Simulation summary

Compound; Symmetry; Case; Theory; Remark; Average distance from the Rb site to its first coordination shell [Å]
Rb3SbO4; Imm2; on the lattice of Cs3SbO4; HSE06; doubtful: a label or description may not fit the structure that was computed; 3.217
Rb4RuO4; C2/m; -; r²SCAN; -; 2.884